1. Ni6PdPt12 (R-3): r2SCAN formation energy -0.1 eV per atom
2. C9H18N4O6 (P1): r2SCAN+rVV10 formation energy -0.5 eV per atom